First-principles data

## orthorhombic GePtSc (space group Pnma, No. 62), Sc_i^× defect, 24-atom host supercell
DFT (PBEsol) results
remark: doubtful: the cell, or its vacuum, may be too small for this result
density of states within about 0.4 eV of the Fermi level: 0.406 states/eV per atom